{"compound": "Ni3Co4", "space_group": "I4/mmm", "method": "DFT (PBEsol)", "net moment [μB per atom]": 1.22}
{"compound": "Sc2MnPt9", "space_group": "P4/mmm", "method": "DFT (PBEsol)", "computed band gap [eV]": 0.00}
{"compound": "cubic PdPtRu₆", "space_group": "Fm3̄m, #225", "system": "on the lattice of Fe6PtPd", "method": "HSE06 hybrid DFT", "computed band gap [eV]": 0.00}
{"compound": "L12 Co₃V", "system": "+1.6% biaxial strain in the (001) plane", "method": "r2SCAN meta-GGA", "computed band gap [eV]": 0.00}
{"compound": "monoclinic C₃N₆Y₂", "space_group": "C2/m, #12", "system": "+1% uniaxial strain along [010]", "method": "r2SCAN meta-GGA", "energy relative to the unstrained cell [meV/atom]": 0.328, "uniaxial stress, positive in tension [GPa]": 1.056}
{"compound": "triclinic C₄Cl₄S₃", "space_group": "P1̄, #2", "method": "DFT-LDA", "remark": "doubtful", "hole mass (harmonic mean over directions) [m_e]": 3.567}
{"compound": "RhSn", "space_group": "Pnma", "system": "+2.4% biaxial strain in the (100) plane, other dimensions held", "method": "r2SCAN meta-GGA", "remark": "doubtful", "energy relative to the unstrained cell [meV/atom]": 15.70}
{"compound": "Cs2Ca2PAs", "space_group": "P4mm", "system": "on the lattice of Cs2Sr2PAs", "method": "HSE06 hybrid DFT", "bulk modulus [GPa]": 13}
{"compound": "monoclinic C₃₈H₂₂", "space_group": "P2₁/c, #14", "system": "at 1 GPa", "method": "rVV10", "remark": "doubtful: two programs disagree under rVV10", "hole mass (harmonic mean over directions) [m_e]": 2.665}
{"compound": "triclinic C₁₂H₈N₂Te₄", "space_group": "P1̄, #2", "system": "-1% biaxial strain in the (001) plane", "method": "rVV10", "density of states within about 0.4 eV of the Fermi level [states/eV per atom]": 0.103, "energy relative to the unstrained cell [meV/atom]": 0.390, "mean in-plane stress, positive in tension [GPa]": -0.341}
{"compound": "orthorhombic Ca₅Cd₅LiSn", "space_group": "Imm2, #44", "method": "HSE06 hybrid DFT", "energy of formation [eV per atom]": -0.35}
{"compound": "Ti4NiCu3", "space_group": "Pmm2", "method": "PET-OMat-S (machine-learned potential)", "bulk modulus [GPa]": 132}
{"compound": "tetragonal MnPd₆V", "space_group": "P4/mmm, #123", "method": "DFT-LDA", "remark": "doubtful: it includes the strain energy of another functional's geometry", "energy of formation [eV per atom]": -0.19}
{"compound": "orthorhombic CdGe₃O₆Zn₂", "space_group": "Cmm2, #35", "method": "vdW-DF-cx", "remark": "doubtful: it includes the strain energy of another functional's geometry", "energy of formation [eV per atom]": -1.03}
{"compound": "trigonal FeIKO₆", "space_group": "P312, #149", "system": "at 5 GPa", "method": "PBEsol+SOC", "net moment [μB per atom]": 0.22}
{"compound": "tetragonal Ag₄Pd₅", "space_group": "I4/mmm, #139", "method": "PET-OMat-S (machine-learned potential)", "shear modulus (Hill average) [GPa]": 42.01, "Young's modulus (Hill average) [GPa]": 113.6, "elastic constant C11 [GPa]": 198.9, "elastic constant C12 [GPa]": 74.70, "elastic constant C13 [GPa]": 112.5, "elastic constant C33 [GPa]": 158.0}
{"compound": "tetragonal Al₄Ti₂Y", "space_group": "I4/mmm, #139", "method": "HSE06 hybrid DFT", "remark": "doubtful: it includes the strain energy of another functional's geometry", "energy of formation [eV per atom]": -0.48}
{"compound": "cubic AlCuRuZr", "space_group": "F4̄3m, #216", "method": "DFT (PBEsol)", "remark": "without LO-TO splitting", "top optical phonon [cm⁻¹]": 272}
{"compound": "orthorhombic AlS", "space_group": "Cmcm, #63", "system": "on the lattice of GaS", "method": "DSH", "computed smallest direct gap [eV]": 3.500}
{"compound": "L12 InPt₃", "system": "+1.6% uniaxial strain along [110], other dimensions held", "method": "DFT (PBEsol)", "density of states within about 0.2 eV of the Fermi level [states/eV per atom]": 0.759, "mean Fermi velocity [10⁵ m/s]": 3.917, "energy relative to the unstrained cell [meV/atom]": 4.118, "uniaxial stress, positive in tension [GPa]": 4.976}
{"compound": "TiV3W8", "space_group": "P-4m2", "method": "vdW-DF-C09", "density of states within about 0.4 eV of the Fermi level [states/eV per atom]": 1.079, "spin polarisation near the Fermi level [%]": 13.65, "largest spin moment on one atom [μB]": 0.708}
{"compound": "rhombohedral HfS₃Sr", "space_group": "R3̄, #148", "method": "MACE-MPA-0 (machine-learned potential)", "volume [Å³ per atom]": 25.7}
{"compound": "tetragonal Nb₂Si₂V", "space_group": "P4/mbm, #127", "method": "PET-OMat-S (machine-learned potential)", "remark": "without LO-TO splitting", "top optical phonon [cm⁻¹]": 478}
{"compound": "tetragonal Cu₃Ti₄W", "space_group": "P4/mmm, #123", "method": "MACE-MPA-0 (machine-learned potential)", "elastic constant C44 [GPa]": 66.66, "Poisson's ratio (Hill average)": 0.336, "longitudinal speed of sound in a polycrystal [km/s]": 4.864, "transverse speed of sound in a polycrystal [km/s]": 2.416, "elastic Debye temperature [K]": 327.4}